Simulation summary

When ZnWN2 [No. 194] is calculated with HSE06, the theoretical electronic band gap is 0.96 eV. We ran HSE06 on KAg3Te2 [No. 12] and found that its theoretical direct band gap is 0.99 eV. When TaW4 [No. 87] is calculated with r2SCAN, the theoretical density is 18.73 g/cm^3, the decomposition energy (negative if stable) is 3 meV atom⁻¹, the atomization energy per atom is 8.05 eV per atom and the electronic DOS g(EF) is 0.35 per eV per atom. We ran Boltzmann equation in the hybrid HSE06 on wurtzite-derived magnesium germanium nitride (temperature: 300) and found that its average lattice thermal conductivity at 300 K from the Boltzmann transport equation (HSE06) is 66.93 W/mK, its lowest principal lattice thermal conductivity (LTC) at 300 K from an HSE06 phonon BTE calculation is 64.09 W/mK, its ratio of maximum to minimum directional lattice thermal conductivity at 300 K from the Boltzmann transport equation with HSE06 is 1.08, its average phonon linewidth-to-frequency ratio at 300 K from the Boltzmann transport equation with HSE06 is 0.40 % and its relative coherence contribution to the lattice thermal conductivity at 300 K (BTE, HSE06) is 0.00 %.